Computed values

According to DFT-r2SCAN, orthorhombic Sn4Sr3 in Cmcm, No. 63 has a d_NN(Sn–Sn) of 2.92 Å and a shortest Sr–Sn bond length of 3.38 Å.
According to DFT-r2SCAN, tetragonal SnIn2Sr5 in I4/mcm, No. 140 has a d_NN(In–In) of 2.81 Å, a shortest Sr–In bond length of 3.48 Å and a shortest Sr–Sn bond length of 3.64 Å.
According to DFT-r2SCAN, tetragonal SnRh15Ti4 in P4/mmm, No. 123 has a shortest Ti–Rh bond length of 2.66 Å, a d_NN(Rh–Rh) of 2.68 Å and a shortest Rh–Sn bond length of 2.72 Å.
According to r2SCAN+rVV10, monoclinic GdAt2Cl in C2/m, No. 12 has a shortest Gd–Cl bond length of 2.68 Å and a shortest Gd–At bond length of 3.14 Å.